{"formula": "Li2Ag4SnGe", "sg": "P4/mmm", "case": "(1,1) superlattice", "xc": "PBEsol", "calculated band gap E_g [eV]": 0.00}